Relaxed structures from a DFT study of SiH3SiH2SiH2 adsorbed on Ru/Si-terminated CsCl-type RuSi(110) precovered with 2.1 tmm per nm²

They can include metastable forms and reference structures, such as a clean host or a free molecule. Learned potentials proposed many of the starting structures, and made any amorphous part.

A slab (C8H19Ru32Si35), relaxed in rev-vdW-DF2 with the first 32 atoms held:
94
Lattice="10.1525 0 0 -3.3842 9.5719 0 0 0 22.5" pbc="T T F"
Ru 0.846 1.196 6
Si 3.384 1.196 6
Ru 5.922 1.196 6
Si 8.46 1.196 6
Si 0 3.59 6
Ru 2.538 3.59 6
Si 5.076 3.59 6
Ru 7.614 3.59 6
Ru -0.846 5.982 6
Si 1.692 5.982 6
Ru 4.23 5.982 6
Si 6.768 5.982 6
Si -1.692 8.375 6
Ru 0.846 8.375 6
Si 3.384 8.375 6
Ru 5.922 8.375 6
Si 0 0 8.072
Ru 2.538 0 8.072
Si 5.076 0 8.072
Ru 7.614 0 8.072
Ru -0.846 2.393 8.072
Si 1.692 2.393 8.072
Ru 4.23 2.393 8.072
Si 6.768 2.393 8.072
Si -1.692 4.786 8.072
Ru 0.846 4.786 8.072
Si 3.384 4.786 8.072
Ru 5.922 4.786 8.072
Ru -2.538 7.179 8.072
Si 0 7.179 8.072
Ru 2.538 7.179 8.072
Si 5.076 7.179 8.072
Ru 0.835 1.171 10.074
Ru 5.928 1.176 10.125
Si 8.464 1.203 10.127
Ru 2.549 3.61 10.1
Ru 7.592 3.573 10.074
Ru -0.828 5.997 10.104
Ru 4.211 5.994 10.143
Ru 0.862 8.362 10.143
Si 3.379 8.369 10.114
Ru 5.902 8.373 10.125
Si 3.348 1.247 10.245
Si -0.001 3.586 10.189
Si 5.083 3.595 10.204
Si 1.671 5.952 10.17
Si 6.827 5.966 10.244
Si -1.688 8.384 10.205
Si 5.074 7.183 12.113
Si 1.697 9.57 12.113
Si 0.096 0.01 12.167
Ru 2.558 0.058 12.229
Ru 9.223 2.286 12.171
Ru 4.28 2.384 12.242
Si 6.743 2.492 12.166
Si 3.423 4.712 12.172
Ru 5.962 4.827 12.229
Si -0.079 7.192 12.174
Ru 7.594 7.217 12.241
Ru 0.822 4.731 12.264
Ru 2.496 7.128 12.325
Ru 4.187 9.503 12.281
Si 1.457 2.353 12.904
Si 8.512 4.579 12.891
H 0.796 4.707 13.985
Si 8.441 1.188 14.186
Si 1.758 6.057 14.294
Si 3.401 8.398 14.253
C 2.94 0.043 14.451
C 4.331 2.138 14.51
C 5.843 5.151 14.458
C 7.309 7.196 14.506
C 3.095 1.455 14.616
C 7.109 5.797 14.615
H 5.234 1.565 14.738
H 4.962 5.754 14.694
H 6.451 7.837 14.727
H 0.435 9.005 14.676
C 1.851 2.251 14.772
C 8.295 4.916 14.762
H 4.317 3.146 14.923
H 5.817 4.152 14.891
H -1.901 7.541 14.928
H -1.363 9.233 14.896
H 9.399 0.525 15.143
H 7.488 1.874 15.132
H 2.025 3.231 15.231
H 2.699 5.331 15.214
H -0.998 5.431 15.206
H 0.77 6.698 15.228
H 4.328 7.694 15.201
H 2.435 9.046 15.203
H 1.065 1.7 15.306
H 8.066 3.989 15.305

A slab (C8H19Ru32Si35), relaxed in rev-vdW-DF2 with the first 32 atoms held:
94
Lattice="10.1525 0 0 -3.3842 9.5719 0 0 0 22.5" pbc="T T F"
Ru 0.846 1.196 6
Si 3.384 1.196 6
Ru 5.922 1.196 6
Si 8.46 1.196 6
Si 0 3.59 6
Ru 2.538 3.59 6
Si 5.076 3.59 6
Ru 7.614 3.59 6
Ru -0.846 5.982 6
Si 1.692 5.982 6
Ru 4.23 5.982 6
Si 6.768 5.982 6
Si -1.692 8.375 6
Ru 0.846 8.375 6
Si 3.384 8.375 6
Ru 5.922 8.375 6
Si 0 0 8.072
Ru 2.538 0 8.072
Si 5.076 0 8.072
Ru 7.614 0 8.072
Ru -0.846 2.393 8.072
Si 1.692 2.393 8.072
Ru 4.23 2.393 8.072
Si 6.768 2.393 8.072
Si -1.692 4.786 8.072
Ru 0.846 4.786 8.072
Si 3.384 4.786 8.072
Ru 5.922 4.786 8.072
Ru -2.538 7.179 8.072
Si 0 7.179 8.072
Ru 2.538 7.179 8.072
Si 5.076 7.179 8.072
Ru 0.862 1.218 10.088
Ru 5.919 1.204 10.107
Ru 2.508 3.589 10.127
Ru 7.633 3.576 10.133
Ru -0.871 5.98 10.117
Ru 4.237 5.967 10.064
Ru 0.906 8.37 10.103
Ru 5.911 8.383 10.052
Si 8.499 1.142 10.217
Si 3.384 1.212 10.175
Si 0.006 3.573 10.155
Si 1.775 5.964 10.154
Si 6.696 6.026 10.249
Si -1.789 8.408 10.196
Si 3.449 8.351 10.243
Si 5.03 3.627 10.253
Si 0.005 7.19 11.951
Si 6.792 2.366 12.101
Si 8.376 4.866 12.139
Si 5.068 0.012 12.173
Si 1.737 2.306 12.158
Ru -0.749 2.377 12.248
Ru 4.209 2.372 12.229
Ru 2.615 7.11 12.245
Ru 7.508 7.262 12.245
Ru -0.857 9.464 12.181
Ru 7.561 0.052 12.255
Ru 5.936 4.712 12.268
Ru 0.769 4.868 12.323
Si 3.335 4.803 12.879
Si 5.08 7.081 12.935
Si 0.097 0.102 12.959
H 8.939 2.511 13.896
H 2.288 7.44 13.939
H -2.145 7.053 14.024
Si -0.843 8.057 14.15
Si -0.072 3.734 14.243
Si 0.959 6.439 14.156
C 6.049 4.136 14.449
C 4.508 2.142 14.503
C 7.358 0.178 14.593
C 4.744 3.529 14.594
H 6.889 3.459 14.648
H 5.348 1.475 14.678
H 7.423 1.238 14.843
C 3.571 4.434 14.752
C 5.124 8.979 14.82
H 3.014 9.28 14.82
C 9.841 0.019 14.883
H 3.544 1.769 14.858
C 5.054 7.508 14.857
H 6.17 5.084 14.981
H -1.067 4.425 15.141
H 0.827 3.023 15.216
H 2.71 3.903 15.176
H -0.315 1.042 15.275
H 4.105 7.165 15.287
H 3.811 5.304 15.371
H 5.909 7.068 15.387
H 1.366 6.001 15.539
H -2.995 8.972 15.453
H -1.049 8.565 15.552

A slab (C8H12Ru32Si32), relaxed in rev-vdW-DF2 with the first 32 atoms held:
84
Lattice="10.1525 0 0 -3.3842 9.5719 0 0 0 22.5" pbc="T T F"
Ru 0.846 1.196 6
Si 3.384 1.196 6
Ru 5.922 1.196 6
Si 8.46 1.196 6
Si 0 3.59 6
Ru 2.538 3.59 6
Si 5.076 3.59 6
Ru 7.614 3.59 6
Ru -0.846 5.982 6
Si 1.692 5.982 6
Ru 4.23 5.982 6
Si 6.768 5.982 6
Si -1.692 8.375 6
Ru 0.846 8.375 6
Si 3.384 8.375 6
Ru 5.922 8.375 6
Si 0 0 8.072
Ru 2.538 0 8.072
Si 5.076 0 8.072
Ru 7.614 0 8.072
Ru -0.846 2.393 8.072
Si 1.692 2.393 8.072
Ru 4.23 2.393 8.072
Si 6.768 2.393 8.072
Si -1.692 4.786 8.072
Ru 0.846 4.786 8.072
Si 3.384 4.786 8.072
Ru 5.922 4.786 8.072
Ru -2.538 7.179 8.072
Si 0 7.179 8.072
Ru 2.538 7.179 8.072
Si 5.076 7.179 8.072
Ru 0.868 1.168 10.083
Ru 5.892 1.212 10.099
Ru 2.572 3.579 10.081
Ru 7.58 3.601 10.083
Ru -0.867 6.011 10.081
Ru 4.26 5.967 10.099
Ru 0.822 8.399 10.099
Ru 5.947 8.352 10.099
Si 3.368 1.207 10.231
Si 8.457 1.192 10.161
Si 0 3.589 10.165
Si 5.075 3.589 10.213
Si 1.694 5.986 10.161
Si 6.784 5.971 10.231
Si -1.692 8.374 10.213
Si 3.384 8.375 10.174
Ru 9.292 2.373 12.081
Ru 0.86 4.804 12.08
Ru 2.537 7.177 12.117
Ru 4.23 9.571 12.117
Ru 2.55 0.003 12.215
Ru 4.227 2.38 12.215
Si 6.765 2.396 12.23
Si 3.385 4.782 12.232
Ru 5.92 4.799 12.215
Si -0.004 7.178 12.232
Si 5.035 7.207 12.199
Ru 7.604 7.171 12.215
Si 1.732 9.543 12.199
Si -3.381 9.57 12.231
Si 1.608 2.451 12.543
Si -1.609 4.727 12.542
C 2.664 0.164 14.469
C 2.826 1.582 14.542
C 4.105 2.219 14.466
C 1.617 2.432 14.516
C -1.63 4.729 14.515
C 6.036 4.958 14.469
C 7.318 5.585 14.541
C 7.491 7.003 14.466
H 4.958 1.608 14.781
H 5.186 5.576 14.779
H 6.63 7.603 14.781
H 0.147 9.142 14.778
H 0.717 1.951 14.917
H 4.124 3.238 14.854
H 1.764 3.437 14.926
H 8.371 3.721 14.917
H 6.008 3.938 14.854
H -0.73 5.204 14.924
H -1.707 7.362 14.855
H -1.672 9.369 14.855
